{"compound": "PH2 on Al-terminated θ-CuAl2(001)", "method": "optB88-vdW//rev-vdW-DF2", "remark": "the same calculation in rev-vdW-DF2 missed its lab check", "ΔEf [PH3(g)/H2(g) reference] [eV]": -0.90}
{"compound": "Pbca Hf0.5Zr0.5O2 doped with 3.12% Ge on the cation sublattice plus 3.12% uncompensated vacancies on the O sublattice", "system": "stress-free, Zr16Hf15GeO62 SQS supercell, one configuration", "method": "r2SCAN+rVV10", "mean Ge charge state from Bader partitioning, positive for electron loss [e]": 0.45, "mean Hf charge state from Bader partitioning, positive for electron loss [e]": 2.72, "mean Zr charge state from Bader partitioning, positive for electron loss [e]": 2.67, "mean O charge state from Bader partitioning, positive for electron loss [e]": -1.35}
{"compound": "a-InGaO (In:Ga = 3:1)", "system": "hydroxyl's O at interstitial H (charge +1)", "method": "r2SCAN with half a core hole", "remark": "such values missed their lab check; a learned potential made the glass; some sites aren't minima in HSE06; some sites include a lasting rearrangement of the glass", "mean O K-edge absorption onset over 16 sites (cross-section threshold 0.25 Mb, 1 eV broadening, calibrated to the measured ZnO peak) [eV]": 533.49, "minimum O K-edge absorption onset over 16 sites (cross-section threshold 0.25 Mb, 1 eV broadening, calibrated to the measured ZnO peak) [eV]": 532.54, "upper end of the range of oxygen K-edge onsets across 16 sites (defined at 0.25 Mb, 1 eV spectral broadening, energy axis calibrated with the measured ZnO peak) [eV]": 534.48, "1σ(E_onset) for O K-edge absorption over 16 sites [eV]": 0.43, "mean O K-edge absorption threshold energy over the 4 sites coordinated to 2 In and 1 Ga (defined at 0.25 Mb, 1 eV broadening, energy axis calibrated on the measured ZnO peak) [eV]": 533.64, "⟨E_onset⟩ of the O K edge (mean of 9 sites coordinated to 3 In, σ_abs = 0.25 Mb, broadening 1 eV, aligned to exp. ZnO peak) [eV]": 533.28}
{"compound": "gas-phase reaction InMe2(NHMe) → InHMe2 + HN=CH2", "method": "PBE0-D3(BJ)", "remark": "not checked against measurements", "enthalpy of activation at 298 K (one step) [kJ/mol]": 138.0, "molar entropy of activation for one step at 298 K and 1 bar [J/(mol K)]": -16}
{"compound": "gaseous V(NMe2)4", "system": "name: tetrakis(dimethylamido)vanadium", "method": "binary-encounter-Bethe (BEB) theory on Hartree-Fock orbitals with an ωB97M-V threshold", "remark": "not checked against measurements; Hartree-Fock's electronic state may differ from DFT's", "total EI cross section (50 eV) [Å²]": 32.2, "total EI cross section (70 eV) [Å²]": 34.4, "total EI cross section (100 eV) [Å²]": 33.8, "total EI cross section (200 eV) [Å²]": 27.2, "total EI cross section (500 eV) [Å²]": 16.1, "total EI cross section (1000 eV) [Å²]": 9.82}
{"compound": "single Ti atom on freestanding monolayer h-BN with a divacancy", "method": "RPBE on r2SCAN+rVV10 geometries", "remark": "not checked against measurements; leaving the opening costs more", "penetration barrier through the sheet from the landing site [eV]": 0.68}
{"compound": "Fe", "space_group": "Im-3m", "system": "in tension along [111], other stresses relaxed", "method": "PBEsol", "remark": "past the first instability in PBEsol", "minimum Fe–Fe distance at maximum stress among atoms that are neighbors in the unstrained crystal [Å]": 2.39, "longest Fe–Fe bond length at peak stress (bonds as defined in the unstrained crystal) [Å]": 3.14}
{"compound": "gaseous SnH2(tBu)", "system": "name: (tert-butyl)dihydridotin", "method": "binary-encounter-Bethe (BEB) theory on Hartree-Fock orbitals with an ωB97M-V threshold", "remark": "not checked against measurements", "peak electron-impact total ionization cross section (TICS) [Å²]": 15.6, "electron energy at which the ionization cross section peaks [eV]": 66}
{"compound": "IrF2 adsorbed on Al/Ir-terminated IrAl(110)", "method": "RPBE//rev-vdW-DF2", "remark": "the same calculation in rev-vdW-DF2 missed its lab check", "E_form (ref. Ir(s), HF(g), H2(g)) [eV]": 1.05}
{"compound": "amorphous ZrO2 on amorphous Al2O3", "system": "Zr atom (bonded to 5 O at 1.97 to 2.29 Å; 2.1 Å from the defect's centre; 0.4 Å into the amorphous ZrO2 from the interface) at an O vacancy (charge 0; 0.3 Å into the amorphous Al2O3 from the interface) in a stack", "method": "HSE06 ΔSCF", "remark": "atoms' shifts narrowly missed their lab check; one small model of the interface", "ΔEB(Zr 3d) referenced to the average line position inside the a-ZrO2 layer without the defect [eV]": -0.93}
{"compound": "cubic NiAl (nickel monoaluminide)", "space_group": "Pm-3m", "system": "fully relaxed (110)[001] shear deformation", "method": "r2SCAN", "remark": "past the first instability in r2SCAN", "true shear stress τ at γ = 21% [GPa]": 18.3, "true shear stress τ at γ = 24.5% [GPa]": 18.7, "true shear stress τ at γ = 28% [GPa]": 18.4, "true shear stress τ at γ = 31.5% [GPa]": 17.6}
{"compound": "clean TiN(100)", "system": "bis(ethylcyclopentadienyl)ruthenium adsorbed on a full inhibitor layer of acetic acid (bound by AcOH → C2H3O2* + ½ H2; 5.6 per nm²), surface cell area 1.78 nm²", "method": "transition-state theory on r2SCAN+rVV10", "remark": "not checked against measurements; with estimated vibrations", "log10 of the first-order rate constant for molecular desorption in s⁻¹ at 150 °C": 12.2}
{"compound": "Ti(NMe2)4 adsorbed on bare amorphous InGaZnO4", "system": "coverage 0.86 per nm², reacted: split into TiC6H18N3 (on O and Zn) and C2H6N (on Ga), 1 Ti-N bond opened", "method": "rev-vdW-DF2//r2SCAN+rVV10", "remark": "not checked against measurements; one small patch, and a learned potential made the glass; other products may be lower", "ΔE_ads, reactive, from the gas phase (exothermic < 0) [eV]": -3.24}
{"compound": "CH3NC(CH2)NCH3 adspecies on the Si termination of NiSi2(111)", "method": "rev-vdW-DF2", "remark": "this method missed its lab check", "E_form (ref. CH4(g), NH3(g), H2(g)) [eV]": 3.53}
{"compound": "In-Ga-Zn oxide (amorphous, 2:2:1 metal atomic ratio)", "system": "O atom (bonded to 2 Ga and 1 Zn; 2.71 Å from the defect) at interstitial H (charge -1; as H on metal; nearest metals In at 1.7 Å, Ga at 2.5 Å, Ga at 2.6 Å, Ga at 3.3 Å and Ga at 3.3 Å)", "method": "HSE06 on r2SCAN geometries", "remark": "such values missed their lab check; a learned potential made the glass; the structure isn't a minimum in HSE06; usually not the lowest form at this charge", "NQCC C_Q for ¹⁷O [MHz]": 5.20}
{"compound": "(2×1) phase of H-covered Si(001)", "system": "reaction H* + H* → H2(g) (recombinative desorption) at facing atoms of two dimer rows (Si-H and Si-H), 2.36 nm² supercell", "method": "transition-state theory on r2SCAN+rVV10", "remark": "this method missed its lab check on barriers", "log10(k/s⁻¹) at 400 °C": -5.3, "log10(k/s⁻¹) at 600 °C": -1.0, "log10(k/s⁻¹) at 800 °C": 1.8, "log10(k/s⁻¹) at 1000 °C": 3.6}
{"compound": "interstitial hydrogen in amorphous gallium zinc oxide (Ga:Zn = 2:1)", "system": "structure 5, 168 atoms per cell", "method": "HSE06 (relaxed in HSE06)", "remark": "a learned potential made the glass; the activation energy is too high, to judge by measurements", "percolation threshold energy for long-range hopping above the most stable site, charge state +1 [eV]": 1.13}
{"compound": "single Mo adatom on Co(1 ML, pseudomorphic)/Cu(111)", "method": "r2SCAN+rVV10", "remark": "not checked against measurements; the added element's arrangement is assumed", "minimum activation energy for surface diffusion by hopping [eV]": 0.333}
{"compound": "gas-phase ion-pair formation e⁻ + As(SiMe3)Cl2 → AsCl2⁻ + SiMe3⁺ + e⁻", "method": "CCSD(T)//ωB97X-D3(BJ)", "remark": "not checked against measurements; a ground state's spin is unsure", "thermochemical threshold Eth(0 K) [eV]": 7.22}
{"compound": "gas-phase reaction Sn(OtBu)4 → Sn(OH)(OtBu)3 + Me2C=CH2", "method": "ωB97M(2)//PBE0-D3(BJ)", "remark": "not checked against measurements", "enthalpy of activation at 298 K (one step) [kJ/mol]": 235.3}
{"compound": "amorphous In-Ga-Zn oxide (In:Ga:Zn = 4:2:3)", "system": "O atom (neighbours Ga at 1.81 Å (which has 4 O), Ga at 1.85 Å (4 O), Zn at 2.13 Å (4 O), In at 2.35 Å (6 O); 3.1 Å from the defect) at an O vacancy (charge +2; the missing O was bonded to 1 In, 1 Ga and 2 Zn; nearest metals Zn at 2.3 Å, Zn at 2.3 Å, Ga at 2.9 Å, Ga at 3.2 Å and In at 3.7 Å), 1 eV broadening, energy scale calibrated to ZnO's measured peak", "method": "r2SCAN with half a core hole", "remark": "not checked against measurements; a learned potential made the glass; includes a lasting rearrangement of the glass", "O K-edge absorption cross section at the 1st of 3 peaks [Mb]": 1.20, "cross section at the 2nd of 3 maxima in the O K-edge NEXAFS [Mb]": 1.25, "σ_peak (O K-edge XAS, peak 3 of 3) [Mb]": 0.68}
{"compound": "orthorhombic YAu", "space_group": "Cmcm", "system": "axes a < c < b", "method": "PBEsol + Boltzmann transport with electron-phonon scattering", "remark": "the same calculation in r2SCAN missed its lab check on Hall coefficients for a constant mean free path; the functionals disagree on the Hall coefficient's sign", "initial slope dρ_H/dB of the ordinary Hall resistivity for B ∥ a at 295 K (negative if electron-like) [×10⁻¹⁰ m³/C]": -4.81, "ordinary low-field Hall coefficient RH for B ∥ b at 295 K (negative for electrons) [×10⁻¹⁰ m³/C]": -0.678, "ordinary Hall coefficient R0 in the low-field limit (T = 295 K, H ∥ c, negative for electrons) [×10⁻¹⁰ m³/C]": 5.18, "ordinary Hall effect (OHE) coefficient averaged over orientations at 295 K (weak field, negative for electrons) [×10⁻¹⁰ m³/C]": -0.103}
{"compound": "the reaction WCp2* + O* → W(Cp)* + cyclo[CH(O)CHCHCHCH]* on W(110)", "method": "rev-vdW-DF2", "remark": "this method puts whole depositions too far uphill", "energy of reaction with all species adsorbed separately [eV]": 1.63}
{"compound": "Fe adatom on free-standing 1H-WSe2 monolayer with a WSe_6 vacancy, one W removed with all six nearest Se", "method": "RPBE on r2SCAN+rVV10 geometries", "remark": "the same calculation in r2SCAN+rVV10 missed its lab check; the empty opening is metastable", "E_sheet + E_free atom − E_sheet+atom at the most stable site [eV]": 4.86, "relative energy of the deepest site (zero: adatom on pristine sheet) [eV]": -4.03}
{"compound": "transition state of the gas-phase ligand exchange Ir(acac)(CO)2 + BH3 → IrH(CO)2 + BH2OC(CH3)(CHC(CH3)(O))", "system": "singlet path, step 1 of 2; acac: acetylacetonate", "method": "ωB97X-D3(BJ)", "B–O separation for the bond created by the reaction [Å]": 1.63, "MBO of the B–O bond that forms in the reaction": 0.53}
{"compound": "Si dangling bond (backed by two Ge and one O) with added S near the interface of HfO2/SiO2 on Si0.75Ge0.25(001) strained to Si", "system": "d = 0.4 Å from interface 4 into Si0.75Ge0.25, lower Si0.75Ge0.25(001)/SiO2 interface", "method": "HISS", "remark": "one site in one model; the site was built around H, so may be tight; a lower structure may be missing; not checked against measurements", "S binding energy at fixed charge state q = 0 (free-atom reference, positive = bound) [eV]": 3.75, "S binding energy at fixed charge state q = -1 (free-atom reference, positive = bound) [eV]": 4.72, "binding energy relative to an isolated S atom (positive if bound) with the Fermi level at the valence band maximum of Si0.75Ge0.25 [eV]": 3.68, "energy released on binding a free S atom with the Fermi level in the middle of the Si0.75Ge0.25 band gap [eV]": 4.27, "E_bind(S) (isolated-atom reference, exothermic positive, EF = E_CBM of Si0.75Ge0.25) [eV]": 4.72}
{"compound": "(2×1) phase of Cl-covered Ge(001)", "system": "reaction GeH4(g) + Cl* → H* + GeH3Cl(g) (exchange with a surface group; the two bonds swap partners) at a surface Ge atom, 2.56 nm² supercell", "method": "transition-state theory on r2SCAN+rVV10", "remark": "not checked against measurements", "log10 of the reaction rate per free site in s⁻¹ from the gas at 1 Torr and 300 °C": -7.3, "log10 of the reaction rate per free site in s⁻¹ from the gas at 1 Torr and 400 °C": -5.8, "log10 of the reaction rate per free site in s⁻¹ from the gas at 1 Torr and 500 °C": -4.6}
{"compound": "defect complex of an oxygen vacancy and an added nitrogen atom near the a-SiO2/a-InGaZnO4 heterointerface (model 2)", "system": "6.6 Å deep in a-InGaZnO4, measured from interface 1", "method": "HSE06", "remark": "one site in one model; this method missed its lab check", "isotropic part of the 14N hyperfine tensor at the atom with the largest spin, charge state +3 [MHz]": 16.7}
{"compound": "the reaction WO(OH)Cl2* → WO2Cl2* + H* on Si-terminated tetragonal WSi2(112)", "method": "rev-vdW-DF2", "remark": "this method missed its lab check; the surface itself rearranges", "activation energy from the adsorbed reactant [eV]": 0.75}
{"compound": "h-BN", "space_group": "P63/mmc", "system": "Se on N's site", "method": "r2SCAN+rVV10", "QTAIM charge of the Se atom with the defect in the +1 charge state [e]": -1.06, "QTAIM charge of the Se atom with the defect in the 0 charge state [e]": -1.08, "QTAIM charge of the Se atom with the defect in the -1 charge state [e]": -0.98}
{"compound": "V_Ge near the interface of Si0.75Ge0.25 grown pseudomorphically on Si(001)", "system": "at a depth of 3.4 Å in the Si0.75Ge0.25 from interface 1, with 2 Ge + 2 Si as nearest neighbors", "method": "HSE06", "remark": "one site in one model; one charge is only metastable; this method missed its lab check", "vertical transition level relative to the valence band maximum of Si0.75Ge0.25, q = +2 → +1 [eV]": -0.02, "lattice relaxation energy following the vertical +2 → +1 transition [eV]": 0.11, "vertical transition level relative to the valence band maximum of Si0.75Ge0.25, q = +1 → +2 [eV]": -0.26, "lattice relaxation energy following the vertical +1 → +2 transition [eV]": 0.13, "configuration coordinate displacement ΔQ for the +2/+1 transition [amu^½ Å]": 4.4}
{"compound": "Ge(SiH3)(OH)2–SiH3 + H2O (aqueous Ge–Si cleavage, SiGe cluster model)", "system": "associative pathway in pure water, 3 extra explicit H2O", "method": "ωB97M-V/C-PCM//B3LYP-D4", "remark": "this method missed its lab check; ωB97M-V's barriers for Ge and SiGe are far above those from measured etch rates", "overall free-energy barrier ΔG‡ (25 °C, largest climb from the reactants or any earlier minimum) [kJ/mol]": 165.3, "log10 of the pseudo-first-order Eyring rate constant per bond in s⁻¹ at 25 °C in pure water": -16.2}